First-principles data

compound & symmetry & functional & optical dielectric constant (real part, 633 nm) & imaginary part of the relative permittivity at 633 nm \\
\hline
Ag4 Mg5 Ni1 & P4/mmm & r2SCAN meta-GGA & -11 & 16 \\
C2 In1 Sc4 Si1 & P6̄m2 & r2SCAN meta-GGA & -3.3 & 14 \\
In1 Pd2 Si1 & P2₁/c & r2SCAN meta-GGA & -4.2 & 23 \\
Ce1 Ge1 Ti1 & I4/mmm & r2SCAN meta-GGA & 4.7 & 19 \\
Au3 Ba2 Sn6 & P6̄2m & r2SCAN meta-GGA & -3.0 & 24 \\
Ag1 Cs2 F6 Pd1 & Fm3̄m & r2SCAN meta-GGA & 2.7 & 0.54 \\
Mo5 Ta1 & Cmmm & r2SCAN meta-GGA & 0.37 & 27 \\
Y4MgAg2Au & R-3m & r2SCAN meta-GGA & -2.4 & 11 \\
Ba2 In2 Rh1 & C2/m & r2SCAN meta-GGA & -3.6 & 14 \\
Ir1 La4 S1 Te2 & P2/m & r2SCAN+rVV10 & 6.7 & 4.0 \\
Ni6 Zn1 Zr2 & C2/m & r2SCAN meta-GGA & -5.9 & 20 \\
Ir1 Mn5 & Cmmm & r2SCAN meta-GGA & 8.3 & 27 \\